Calculated properties

The reaction Hf(NMe2)4 → C8H23HfN4* + H* (by C-H scission; Hf(NMe2)4 = tetrakis(dimethylamido)hafnium) at a full inhibitor layer of HCOOH (bound by HCOOH → CHO2* + ½ H2; 7.4 per nm²) on bare W(110) (1.48 nm² cell) was studied in r2SCAN+rVV10 (remark: not checked against measurements; the inhibitors move aside, over an unknown barrier), where its TS energy relative to separated reactants equals 0.04 eV, its activation barrier relative to the adsorbed state equals 1.26 eV, its E_TS(inhibited) − E_TS(uninhibited), each at its best site equals 3.66 eV and its energy change of reaction from isolated reactants to adsorbed products equals -1.03 eV. Within rev-vdW-DF2//r2SCAN+rVV10, the reaction O-H* + Hf(NMe2)4 → O-Hf(NMe2)3* + HNMe2 (Hf(NMe2)4 = tetrakis(dimethylamido)hafnium) at a full inhibitor layer of butyltrihydroxysilane (bound by Si(nBu)(OH)3 + H* → SiC4H11O2* + H2O; 2.8 per nm²), less one molecule per cell, on amorphous SiO2 with 4.1 OH per nm² (1.45 nm² cell) (remark: not checked against measurements; from a constrained structure, not a true saddle; one patch of a glass that a learned potential made; the slab has a lower form) is found to have a TS energy relative to separated reactants of -1.35 eV. Within PBE0-D3(BJ) on r2SCAN+rVV10 geometries, the reaction Si-C + HF → Si-F + H-C of one molecule with one Si-C bond in Si36N22C28H54 model of a-SiCN:H at 39 at% H (scissile bond of 1.92 Å chosen to give a low-energy transition structure, attacked Si center bearing 2 N and 2 C, departing C bearing 1 H and 3 Si, angled 93°, 102° and 146° from that bond) (remark: barely checked against measurements; the glass is a bond-switching model; probably about 0.2 eV too low, to judge by coupled cluster on molecules) is found to have a TS energy (relative to the isolated molecule and bare glass) of 0.33 eV and an activation energy relative to the molecule's lowest-energy state next to the bond of 0.64 eV. The reaction Hf(MeCp)2Me(OMe) → C14H19HfO* + H* (by C-H scission; Hf(MeCp)2Me(OMe) = methoxo(methyl)bis(methylcyclopentadienyl)hafnium) at a full inhibitor layer of (dimethylamino)trimethylsilane (bound by SiMe3(NMe2) → SiC5H14N* + ½ H2; 1.9 per nm²) on pristine Ru(0001) (1.57 nm² supercell) was studied in r2SCAN+rVV10 (remark: not checked against measurements; an unconfirmed saddle; the inhibitors move aside, over an unknown barrier), where its TS energy relative to separated reactants equals -0.01 eV, its activation barrier relative to the adsorbed state equals 0.67 eV and its E_TS(inhibited) − E_TS(uninhibited), each at its best site equals 2.31 eV. Within rev-vdW-DF2//r2SCAN+rVV10, the reaction O-H* + MoO2Br2 → O-MoO2Br* + HBr at a full inhibitor layer of bis(dimethylamino)dimethylsilane (bound by SiMe2(NMe2)2 + H* → SiC4H12N* + C2H7N; 1.8 per nm²), less one molecule per cell, on amorphous Al2O3 with 7.2 OH per nm² (1.11 nm² cell) (remark: not checked against measurements; one patch of a glass that a learned potential made; the slab has a lower form) is found to have a TS energy relative to separated reactants of -0.59 eV, an activation barrier relative to the adsorbed state of 0.64 eV, an E_TS(inhibited) − E_TS(uninhibited), each at its best site of 0.16 eV, an energy change of reaction from isolated reactants to adsorbed products of -1.06 eV and an E(separated products) − E(separated reactants) of -0.72 eV. Within optB88-vdW//r2SCAN+rVV10, the reaction [C2H3O2]H* + Ru(EtCp)2 → [C2H3O2]Ru(EtCp)* + EtCpH (Ru(EtCp)2 = bis(ethylcyclopentadienyl)ruthenium) at a full inhibitor layer of acetic acid (bound by AcOH + OH* → C2H3O2* + H2O; 3.9 per nm²) on amorphous Ta2O5 surface with an OH density of 4.7 nm⁻² (1.27 nm² supercell) (remark: not checked against measurements; one patch of a glass that a learned potential made; the reference layer relaxed to a lower form; the slab has a lower form) is found to have a TS energy relative to separated reactants of 0.37 eV, an activation barrier relative to the adsorbed state of 1.45 eV, an energy change of reaction from isolated reactants to adsorbed products of -0.18 eV and an E(separated products) − E(separated reactants) of 0.78 eV. Within HSE06-D3(BJ)//r2SCAN+rVV10, the reaction [C4H9S]* + MoCl5 → Cl* + [C4H9S]MoCl4 at a full inhibitor layer of butanethiol (bound by BuSH + OH* → C4H9S* + H2O; 5.6 per nm²), less one molecule per cell, on OH-covered Cu2O(100) (5.6 bridging OH per nm²), a model for native Cu oxide (1.43 nm² supercell) (remark: not checked against measurements; from a constrained structure, not a true saddle; the products lie above the transition state) is found to have a TS energy relative to separated reactants of -0.27 eV. Within rev-vdW-DF2//r2SCAN+rVV10, the reaction Mo(MeCp)(CO)2(NO) → Mo(MeCp)(CO)2(NO)* (between the inhibitors; Mo(MeCp)(CO)2(NO) = dicarbonyl(methylcyclopentadienyl)(nitrosyl)molybdenum) at a full inhibitor layer of acetylacetone (enol) (bound by Hacac → C5H7O2* + ½ H2; 3.4 per nm²), less one molecule per cell, on bare TiN(100) (1.78 nm² cell) (remark: not checked against measurements; the top may be a constrained point on the way into the layer) is found to have a TS energy relative to separated reactants of 0.30 eV and an activation barrier relative to the adsorbed state of 0.75 eV. Within r2SCAN+rVV10, the reaction Hf-O + H2 → Hf-H + H-O of one molecule with one Hf-O bond in HfSiO4 (amorphous) (attack on the Hf of one HfO7 unit, at a 1.94 Å bond selected for a low-lying TS and product, leaving O shared by 2 Hf at an angle of 122°) (remark: barely checked against measurements; a learned potential made the glass; other bonds change too; probably about 0.2 eV too low, to judge by coupled cluster on molecules; the search is unsure in glasses with a metal; the attacked bond doesn't fully break) is found to have a TS energy (relative to the isolated molecule and bare glass) of 1.00 eV and an activation energy relative to the molecule's lowest-energy state next to the bond of 0.64 eV. Within r2SCAN+rVV10, the reaction Hf(NMe2)4 → HfC8H24N4(H)* (in which the surface's O-H bond parts, with what it took from the surface in brackets; Hf(NMe2)4 = tetrakis(dimethylamido)hafnium) at a full inhibitor layer of chlorotrimethylsilane (bound by SiMe3Cl + H* → SiC3H9* + HCl; 2.5 per nm²), less one molecule per cell, on amorphous HfO2 surface with an OH density of 6.7 nm⁻² (1.19 nm² supercell) (remark: not checked against measurements; one patch of a glass that a learned potential made) is found to have a TS energy relative to separated reactants of -0.87 eV, an activation barrier relative to the adsorbed state of 0.20 eV and an E_TS(inhibited) − E_TS(uninhibited), each at its best site of 1.58 eV. The reaction RuCp2 → C10H9Ru* + H* (by C-H scission; RuCp2 = bis(cyclopentadienyl)ruthenium) at a full inhibitor layer of acetylacetone (enol) (bound by Hacac → C5H7O2* + ½ H2; 2.7 per nm²) on pristine Cu(111) (1.48 nm² supercell) was studied in r2SCAN+rVV10 (remark: not checked against measurements; the inhibitors move aside, over an unknown barrier), where its TS energy relative to separated reactants equals 0.89 eV, its activation barrier relative to the adsorbed state equals 1.48 eV, its E_TS(inhibited) − E_TS(uninhibited), each at its best site equals 0.67 eV and its energy change of reaction from isolated reactants to adsorbed products equals 0.06 eV. The reaction Ru(tmm)(CO)3 → Ru(tmm)(CO)2* + CO (Ru(tmm)(CO)3 = tricarbonyl(trimethylenemethane)ruthenium) at a full inhibitor layer of benzotriazole (bound by benzotriazole + NH2* → C6H4N3* + NH3; 3.4 per nm²) on non-crystalline Si3N4 with 4.3 surface NH2 and 4.3 surface NH per square nanometer (1.16 nm² supercell) was studied in HSE06-D3(BJ)//r2SCAN+rVV10 (remark: not checked against measurements; from a constrained structure, not a true saddle; its edge-sharing tetrahedra may be unusually reactive; one patch of a glass that a learned potential made; the slab has a lower form), where its TS energy relative to separated reactants equals 3.16 eV, its activation barrier relative to the adsorbed state equals 3.79 eV and its E_TS(inhibited) − E_TS(uninhibited), each at its best site equals 2.32 eV. Within r2SCAN on r2SCAN+rVV10 geometries, the reaction Si-O + HF → Si-F + H-O of one molecule with one Si-O bond in amorphous SiO_x (x = 1.75) in a supercell of composition Si40O70 (single 1.65 Å Si-O bond singled out for a low TS, attacked Si center bearing 3 O and 1 Si, outgoing O attached to 2 Si with its other bond 135° from the one that breaks) (remark: barely checked against measurements; the glass is a bond-switching model; probably about 0.2 eV too low, to judge by coupled cluster on molecules) is found to have a TS energy (relative to the isolated molecule and bare glass) of 0.30 eV and an activation energy relative to the molecule's lowest-energy state next to the bond of 0.68 eV. Within optB88-vdW//r2SCAN+rVV10, the reaction Ru(acac)3 → Ru(acac)2* + acac* (Ru(acac)3 = tris(acetylacetonato)ruthenium) on amorphous TiO2 with 4.1 OH per nm² (1.46 nm² cell) (remark: r2SCAN+rVV10 missed its lab check on barriers; one patch of a glass that a learned potential made) is found to have a TS energy relative to separated reactants of -0.25 eV. The reaction MoO2Cl2 → MoO2Cl* + Cl* at a full inhibitor layer of butanal (bound by butanal → C4H7O* + ½ H2; 5.9 per nm²) on bare Mo(110) (1.54 nm² cell) was studied in rev-vdW-DF2//r2SCAN+rVV10 (remark: not checked against measurements; from a constrained structure, not a true saddle; the inhibitors move aside, over an unknown barrier), where its TS energy relative to separated reactants equals 1.25 eV. The reaction Si-CH3 + NH3 → Si-NH2 + CH4 of one molecule with one Si-CH3 bond in OSG (SiCOH) with two methyl groups per three Si atoms (modeled as Si27C18O45H54) (scissile bond of 1.83 Å chosen to give a low-energy transition structure, attacked Si center bearing 3 O and 1 C, departing C bearing 3 H and 1 Si, angled 110°, 110° and 113° from that bond) was studied in r2SCAN+rVV10 (remark: barely checked against measurements; the glass is a bond-switching model; probably about 0.2 eV too low, to judge by coupled cluster on molecules), where its TS energy (relative to the isolated molecule and bare glass) equals 1.80 eV and its activation energy relative to the molecule's lowest-energy state next to the bond equals 1.49 eV. Within rev-vdW-DF2//r2SCAN+rVV10, the reaction O-H* + MoOF4 → O-MoF4(OH)* on hydroxylated monoclinic ZrO2(-111), with 4.5 bridging OH per nm² (1.33 nm² cell) (remark: r2SCAN+rVV10 missed its lab check on barriers; other bonds change too) is found to have a TS energy relative to separated reactants of -1.04 eV. Within r2SCAN+rVV10, the reaction Si-Si + H2O → Si-OH + H-Si of one molecule with one Si-Si bond in hydrogenated a-Si containing 10 atomic percent hydrogen (represented by H12Si108) (attack on Si bonded to 4 Si at one representative 2.34 Å bond, displacing Si bonded to 4 Si at 106°, 106° and 109° to the breaking bond) (remark: barely checked against measurements; a learned potential made the glass; other bonds change too; some cells of the glass have a lower form; probably about 0.2 eV too low, to judge by coupled cluster on molecules; the highest of 2 saddles; a higher saddle may lie on the way) is found to have a TS energy (relative to the isolated molecule and bare glass) of 1.97 eV. The reaction Al-O + H2O → Al-OH + H-O of one molecule with one Al-O bond in Al2SiO5 (amorphous) (minimum over the sampled bonds of this type) was studied in rev-vdW-DF2 on r2SCAN+rVV10 geometries (remark: barely checked against measurements; a learned potential made the glass; probably about 0.2 eV too low, to judge by coupled cluster on molecules; the search is unsure in glasses with a metal; a higher saddle may lie on the way), where its TS energy (relative to the isolated molecule and bare glass) equals -0.96 eV. The reaction O-H* + Ru(dmbd)(CO)3 → O-Ru(CO)3(dmbd·H)* (Ru(dmbd)(CO)3 = tricarbonyl(2,3-dimethylbutadiene)ruthenium) on amorphous MoO3 with 4.1 OH/nm² (model of the native oxide on Mo) (1.46 nm² supercell) was studied in rev-vdW-DF2//r2SCAN+rVV10 (remark: r2SCAN+rVV10 missed its lab check on barriers; a lower path may exist; a structure isn't fully relaxed; one patch of a glass that a learned potential made; the path was followed in a higher electronic state), where its TS energy relative to separated reactants equals -0.04 eV.